First-principles data

Task: estimate the hybrid DFT (HSE06) result for C49 titanium disilicide (space group Cmcm) (under uniaxial strain of +3% in the [001] direction).
Answer: lowest ω_opt(Γ) (< 0 if imaginary) 196.4 cm-1